PW91 predicts that the (11-20) facet of lithium tin arsenide LiSn2As2 (space group R-3m) (8.0 Å thick film) has a work function of 4.1 eV.